Computed values

According to transition-state theory on r2SCAN+rVV10, tetrakis(dimethylamido)hafnium adsorbed on a full inhibitor layer of aniline (bound by aniline → C6H6N* + H*; 1.7 per nm²), less one molecule per cell, on bare a-HfO₂ (1.19 nm² periodic slab model) (remark: not checked against measurements; one patch of a glass that a learned potential made; the reference layer relaxed to a lower form; with estimated vibrations) has an Arrhenius parameter Ea of molecular desorption at 250 °C of 3.12 eV, a base-10 logarithm of the Arrhenius A factor for non-dissociative desorption in s⁻¹ at 250 °C of 23.0, a log10(k_des/s⁻¹) for molecular desorption at 150 °C of -14.2, a log10(k_des/s⁻¹) for molecular desorption at 250 °C of -7.1 and a log10(k_des/s⁻¹) for molecular desorption at 350 °C of -2.3. At the transition-state theory on rev-vdW-DF2//r2SCAN+rVV10 level, tricarbonyl(trimethylenemethane)ruthenium adsorbed on a full inhibitor layer of (dimethylamino)trimethylsilane (bound by SiMe3(NMe2) → SiC3H9* + C2H6N*; 0.7 per nm²) on a-SiO₂ in the dried state (surface concentration of free OH: 1.4/nm²) with Si sites that are strained and exposed (1.45 nm² periodic slab model) (remark: not checked against measurements; one patch of a glass that a learned potential made; the slab has a lower form; with estimated vibrations) shows an Arrhenius parameter Ea of molecular desorption at 250 °C of 0.47 eV, a log10(k_des/s⁻¹) for molecular desorption at 150 °C of 11.9 and a log10(k_des/s⁻¹) for molecular desorption at 250 °C of 13.0.